Formula  System  Method  Result
SnF4(001)  top Sn atom (originally bonded to 6 F) carrying 3 NH2 (the surface has 3 F fewer), 1.65 nm² cell  r2SCAN+rVV10  Bader charge of the Sn atom 2.59 e; total Bader charge of the ligands -1.29 e; outward displacement of the Sn atom 0.27 Å; length of the Sn atom's shortest bond to the surface 2.12 Å; number of the Sn atom's remaining bonds to the surface 1
normal spinel MgAl2O4  substitutional tin on the magnesium site  r2SCAN  Bader charge of the Sn atom (defect charge +2) 2.49 e; Bader charge of the Sn atom (defect charge +1) 1.97 e; Bader charge of the Sn atom (defect charge 0) 1.48 e
luzonite Ga0.75Al0.25As  substitutional tin on the arsenic site, atomically ordered alloy  r2SCAN  Bader charge of the Sn atom (defect charge +1) -0.24 e; Bader charge of the Sn atom (defect charge 0) -0.33 e; Bader charge of the Sn atom (defect charge -1) -0.61 e